Calculated properties

* Mo (space group Im-3m), F-O pair (F off-centre on a vacant Mo site and interstitial O), 108-site supercell: DFT-r2SCAN F-O distance (in the most stable configuration found) 2.43 Å